Simulation summary

LaSbSc2O6 (R32) (at 12 GPa) was studied in r²SCAN, where its V/N equals 12 Å^3/atom.

Within PW91, LiAu intermetallic (No. 166) is found to have a DOS within ~0.2 eV of E_F of 0.300 states/eV per atom and an average electron speed at the Fermi level of 9.878 10⁵ m/s.

Within LDA, NbSeS (No. 187) (remark: doubtful) is found to have a DOS within ~0.4 eV of E_F of 0.705 states/eV per atom.

Within GGA-PBEsol, Mo₂RhPt intermetallic (No. 25) (-1.6% biaxial strain in the (100) plane) is found to have a DOS within ~0.2 eV of E_F of 0.816 states/eV per atom, a strain-induced change in total energy of 8.641 meV atom⁻¹ and a half-trace of the in-plane stress tensor (compression negative) of -5.808 GPa.

Cs2BiSbO4 (P1) was studied in MACE-MPA-0+D3(BJ) (machine-learned potential), where its enthalpy of formation equals -1.6 eV per atom.

Within GGA-PBEsol, SnPtCo2O4 (C2/m) (-0.8% biaxial strain in the (001) plane) is found to have a DOS within ~0.2 eV of E_F of 0.272 states/eV per atom and a half-trace of the in-plane stress tensor (compression negative) of -2.969 GPa.

ZnSeO₄ (No. 216) was studied in SevenNet-0 (machine-learned potential) (remark: without LO-TO splitting), where its highest phonon wavenumber at q = 0 (without LO–TO splitting) equals 846 1/cm.

Experiment gives unstrained CrTe (P63/mmc) a saturation moment per atom of 1.25 μB. Within r²SCAN, NiAs-type CrTe (No. 194) (+2% biaxial strain in the (0001) plane) (remark: not the ground state) is found to have a magnetic moment per atom of 0.0 Bohr magnetons per atom.

Within GGA-PBEsol, NaCl-type LaBi (on the lattice of LaSb) is found to have a mean distance to the closest neighbouring atom of 3.226 Å and a Bi-site bond length averaged over the 6 nearest neighbours of 3.226 Å.

As (No. 64) (at 2 GPa) was studied in optB88-vdW, where its DOS within ~0.4 eV of E_F equals 0.085 states/eV per atom.

HfZrCN (No. 8) (-1.6% uniaxial strain along [100]) was studied in PET-OMAD-S (machine-learned potential), where its strain-induced change in total energy equals 3.261 meV atom⁻¹ and its uniaxial stress (tension positive) equals -5.434 GPa.

B2NP (P-4m2) was studied in LDA, where its V/N equals 8 Å^3/atom.

CsRbAl2Cl6 (F-43m) was studied in r²SCAN, where its enthalpy of formation equals -1.7 eV per atom.

Within PET-OMAD-S (machine-learned potential), the hafnium niobium silicide HfNbSi₂ (No. 26) is found to have a polycrystalline shear modulus in the Voigt-Reuss-Hill approximation of 95.63 GPa and a Hill-averaged Young's modulus of 238.6 GPa.

the calcium lanthanum palladium germanide CaLaPd₄Ge₄ (No. 12) was studied in PET-OMat-S (machine-learned potential), where its lowest ω_opt(Γ) (< 0 if imaginary) equals 38.15 1/cm.

the nickel palladium rhodium sulfide NiPdRh₄S₈ (No. 216) was studied in PW91, where its DOS within ~0.4 eV of E_F equals 0.628 states/eV per atom.

GeSi₃ (No. 156) (-2.4% biaxial strain in the (0001) plane) was studied in GGA-PBEsol, where its lowest ω_opt(Γ) (< 0 if imaginary) equals 79.14 1/cm.

Within GGA-PBE, HfWN2 (P-6m2) is found to have a V/N of 11 Å^3/atom.

Within GGA-PBE, TiMoCoNi intermetallic (No. 216) is found to have a lowest ω_opt(Γ) (< 0 if imaginary) of 165.7 1/cm.

Re2S3Se (P3m1) was studied in rVV10, where its V/N equals 19 Å^3/atom.

Within GGA-PBE, BAl₂As₂Sb (No. 8) (remark: doubtful: the gap is so narrow that the bands may be crossed or inverted) is found to have a calculated direct band gap of 0.176 eV.

Within SCAN, BScN2 (P-4m2) is found to have a CBM effective mass of 0.65 m₀.

GaAlAsSb (No. 156) was studied in HSE06@PBE, where its calculated bandgap energy equals 1.0 eV.

Within PET-MAD-S 1.6 (machine-learned potential), Ge₃As₄ (No. 159) (remark: without LO-TO splitting) is found to have a highest phonon wavenumber at q = 0 (without LO–TO splitting) of 282 1/cm.